DFT results

Task: estimate the BLYP result for the (10-10) surface plane of Sc₃Pd₂Al₃Si (No. 189) (film thickness 18.4 Å).
Answer: work function 3.2 eV

Task: estimate the HSE06 hybrid DFT result for the (001) surface of Ti2Rh3 (I4/mmm) (14.9 Å film).
Answer: work function 4.2 eV

Task: estimate the HSE06 hybrid DFT result for the (100) surface plane of CaZn₃Ga (No. 107) (film thickness 6.3 Å).
Answer: work function 3.8 eV

Task: estimate the DFT (PBEsol) result for the (100) surface plane of ScZr₂Ni₂ (No. 127) (film thickness 10.9 Å).
Answer: work function 3.9 eV

Q: What does DFT (PBEsol) give for a (010) film of Sc3Ta2NbC6 (about 14 Å thick ({11-20} on the underlying hexagonal axes), with Zr for the outermost Sc)?
A: The work function is 3.9 eV.

Task: estimate the HSE06 hybrid DFT result for the (101) surface of CuSn4 (P4/nbm) (8.6 Å film).
Answer: work function 4.1 eV

Task: estimate the DFT-LDA result for the (10-10) surface plane of Sc₃FeGa₃Sn₂ (No. 189) (film thickness 6.0 Å).
Answer: work function 4.0 eV

Q: What does r2SCAN meta-GGA give for the (0001) surface plane of Ta₄Nb₃ (No. 166) (film thickness 19.8 Å)?
A: The work function is 4.0 eV.

Task: estimate the DFT-LDA result for the (101) surface plane of Hf₃FeRh₂ (No. 123) (film thickness 11.9 Å).
Answer: work function 3.4 eV

Task: estimate the DFT (PBEsol) result for the (11-20) surface of BaPd2Ge (R-3m) (13.1 Å film).
Answer: work function 3.2 eV

Q: What does DFT (PBEsol) give for a thin (010)-oriented layer of ScAu₅ (≈8 Å thick, Au → Ni substitution at the outermost Au sites)?
A: The work function is 4.0 eV.

Task: estimate the HSE06 hybrid DFT result for the (100) surface plane of FeRhNi₂ (No. 139) (film thickness 8.9 Å).
Answer: work function 4.4 eV